First-principles data

perovskite SrZrO3:Mg (1 Mg_Sr per 8 f.u.), zero stress, Pm by r²SCAN+rVV10 (remark: not checked against measurements) → average bond length d_av of Sr 2.647 Å, smallest nearest-neighbor distance around Sr 2.463 Å, effective coordination number (ECN) of strontium 7.6, largest Sr displacement magnitude u_max from ideal positions 0.26 Å, average bond length d_av of Mg 2.050 Å, smallest nearest-neighbor distance around Mg 2.034 Å
Sr5Ti4O13:Ca (Ruddlesden-Popper structure, 2 Ca in place of Sr per 2 f.u.), lowest arrangement found, stress-free, space group Cc by r²SCAN+rVV10 (remark: not checked against measurements) → average bond length d_av of Sr 2.704 Å, smallest nearest-neighbor distance around Sr 2.386 Å, effective coordination number (ECN) of strontium 10.7, largest Sr displacement magnitude u_max from ideal positions 0.09 Å, average bond length d_av of Ca 2.454 Å, smallest nearest-neighbor distance around Ca 2.349 Å